DFT results

AlCu3As2 (space group Cm, #8), no spin / r2SCAN+rVV10 / heat of formation: -0.1 eV atom⁻¹
tellurium disulfide (space group P-3m1, #164) / r2SCAN+D4 / heat of formation: 0.1 eV atom⁻¹
Cr2CoGa (space group P21/m) / r²SCAN / heat of formation: -0.1 eV atom⁻¹
HfCoS3 (space group P2_1/m, #11) / r2SCAN+rVV10 / heat of formation: -1.2 eV atom⁻¹
WMgLaNaO6 (space group F-43m, #216) / r²SCAN / heat of formation: -2.8 eV atom⁻¹
NiBSb2 (space group C2/m), no spin / r2SCAN+rVV10 / heat of formation: -0.1 eV atom⁻¹
TiPtBiO6 (space group P2_1/c, #14) / r2SCAN+rVV10 / heat of formation: -1.7 eV atom⁻¹
ZnSnWSe5 (space group P1) / r2SCAN+rVV10 / heat of formation: -0.6 eV atom⁻¹